DFT results

Calculations on Co7 Ge6 Zr4 (No. 229) with r²SCAN yield an imaginary dielectric function ε2 (interband only) at 0.5 eV of 26, an imaginary dielectric function ε2 (interband only) at 0.75 eV of 28, an imaginary dielectric function ε2 (interband only) at 1 eV of 31, an imaginary dielectric function ε2 (interband only) at 1.25 eV of 29, an imaginary dielectric function ε2 (interband only) at 1.5 eV of 29 and an imaginary dielectric function ε2 (interband only) at 2 eV of 26.
Calculations on Sb1 Te3 (No. 47) with r2SCAN+rVV10 yield a Vzz(Sb) of -11.8 ×10²¹ V/m², a Sb quadrupolar asymmetry parameter ηQ of 0.23, a Sb quadrupolar coupling constant CQ (absolute value) of 155 MHz and a frequency of the uppermost Sb NQR line of 46.1 MHz.
With r²SCAN, we obtain for NiIr2Zn (C2/m) an imaginary dielectric function ε2 (interband only) at 0.5 eV of 119, an imaginary dielectric function ε2 (interband only) at 0.75 eV of 68, an imaginary dielectric function ε2 (interband only) at 1 eV of 50, an imaginary dielectric function ε2 (interband only) at 1.25 eV of 41, an imaginary dielectric function ε2 (interband only) at 1.5 eV of 39 and an imaginary dielectric function ε2 (interband only) at 2 eV of 23.
Calculations on Ag2 Hg1 Si1 Te4 (No. 121) with r2SCAN+rVV10 yield a mean Bader charge on silver atoms of 0.13 e, a mean Bader charge on mercury atoms of 0.20 e, a mean Bader charge on silicon atoms of 0.89 e and a mean Bader charge on tellurium atoms of -0.34 e.
Calculations on In2 Nb3 S2 Se4 (No. 187) with r2SCAN+rVV10 yield a density of 6.17 g/cm³.
Calculations on Ag1 Ba1 Cu2 F8 (No. 82) with r2SCAN+U yield a plasma energy ħω_p of 0.95 eV, an rms band velocity at the Fermi level of 1.14 ×10⁵ m/s, a bulk resistivity × electron mean free path of 70.3 ×10⁻¹⁶ Ω m², a minimum unscreened plasma frequency of 0.14 eV, a Drude plasma energy (maximum over directions) of 1.16 eV and a resistivity scaling figure of merit ρλ for the best axis of 47.3 ×10⁻¹⁶ Ω m².
With r²SCAN, we obtain for In1 Na4 O8 Y3 (No. 166) an average QTAIM atomic volume of Na of 8.4 Å³, an average QTAIM atomic volume of Y of 12.3 Å³, an average QTAIM atomic volume of In of 12.5 Å³ and an average QTAIM atomic volume of O of 16.5 Å³.
With r²SCAN, we obtain for Au2 Ga1 Hf1 (No. 139) a plasma energy ħω_p of 5.84 eV, an rms band velocity at the Fermi level of 7.52 ×10⁵ m/s, a bulk resistivity × electron mean free path of 11.5 ×10⁻¹⁶ Ω m², a minimum unscreened plasma frequency of 5.31 eV, a Drude plasma energy (maximum over directions) of 6.77 eV and a resistivity scaling figure of merit ρλ for the best axis of 8.27 ×10⁻¹⁶ Ω m².
Calculations on Mg3 Pd1 Rh1 (No. 63) with r²SCAN yield a width of the photon-energy range with hyperbolic dispersion of 0.00 eV and an average imaginary part of the interband relative permittivity (800–2500 nm) of 38.
With r²SCAN, we obtain for Ru3 Ta1 Y2 (No. 65) a plasma energy ħω_p of 4.66 eV, an rms band velocity at the Fermi level of 7.43 ×10⁵ m/s, a bulk resistivity × electron mean free path of 17.2 ×10⁻¹⁶ Ω m², a minimum unscreened plasma frequency of 4.51 eV, a Drude plasma energy (maximum over directions) of 4.89 eV and a resistivity scaling figure of merit ρλ for the best axis of 15.7 ×10⁻¹⁶ Ω m².
With r2SCAN+rVV10, we obtain for Ca5Sn3S11 (P-1) a heat of formation of -1.5 eV/atom.
With r2SCAN+U+rVV10, we obtain for Cs2CrCl4 (I4/mmm) a plasma energy ħω_p of 1.30 eV, an rms band velocity at the Fermi level of 4.49 ×10⁵ m/s, a bulk resistivity × electron mean free path of 135 ×10⁻¹⁶ Ω m², a minimum unscreened plasma frequency of 0.10 eV, a Drude plasma energy (maximum over directions) of 1.59 eV and a resistivity scaling figure of merit ρλ for the best axis of 90.4 ×10⁻¹⁶ Ω m².
With r²SCAN, we obtain for Cu1 Ir5 Mg6 (No. 65) an absorption cross section per particle volume (C_abs/V) for a small sphere immersed in water, 400 to 700 nm of 23 μm²/μm³ and an absorption cross section per particle volume (C_abs/V) for a small sphere immersed in water, 700 to 1350 nm of 4.4 μm²/μm³.
Calculations on In5 Ni1 Y3 (No. 189) with r²SCAN yield a worst-axis ρ0λ of 49.6 ×10⁻¹⁶ Ω m².
With r²SCAN, we obtain for Ag4 Ca1 Mg1 (No. 191) an electronic DOS at the Fermi energy of 0.39 per eV per atom.
With r²SCAN, we obtain for Sr2N2F (C2/c) a logarithmic volume derivative of the magnetic moment of 0.26 and an incompressibility K of 54.9 GPa.